Calculated properties

compound  system  functional  remark  result
elementary step H2* → 2H* on Rh(111) in the presence of 7.9 NH* per nm²  1.01 nm² of surface per periodic cell  r2SCAN+rVV10//rev-vdW-DF2  the same calculation in rev-vdW-DF2 missed its lab check on clean surfaces' barriers; the layer rearranges into a higher form than its reference, and a lower one may exist; the slab's lower magnetic state isn't used  activation energy from the adsorbed reactant 0.16 eV; activation barrier for the back reaction starting from separately adsorbed products 0.47 eV; transition-state energy relative to the gas-phase reactant 0.04 eV
dissociation of adsorbed SiH2Cl2 into adsorbed SiHCl2 and adsorbed H on the Si-terminated (011) surface of PtSi (b < a < c setting) precovered with 17.7 Pt per nm²  1.58 nm² of surface per periodic cell  rev-vdW-DF2  this method missed its lab check on clean surfaces' barriers; an adsorbed state may be short-lived; it may split as it lands  activation energy from the adsorbed reactant 0.03 eV
reaction HF* → F* + H* on Si-terminated tetragonal MoSi2(112) precovered with 9.7 F per nm²  1.24 nm² of surface per periodic cell  RPBE//rev-vdW-DF2  the surface itself rearranges; may include a further rebuilding of the surface  activation energy from the adsorbed reactant 0.82 eV; activation barrier for the back reaction starting from separately adsorbed products 1.37 eV; transition-state energy relative to the gas-phase reactant 0.75 eV; ΔE_TS relative to the clean surface (gas-phase reference for both) 0.36 eV
the reaction Al(C2H5)3Cl* → Al(C2H5)3* + Cl* on Al/Cu-terminated η2-CuAl(001) (axes b < c < a)  -  r2SCAN+rVV10//rev-vdW-DF2  the same calculation in rev-vdW-DF2 missed its lab check; only an estimate, as no saddle converged  activation energy from the adsorbed reactant 0.87 eV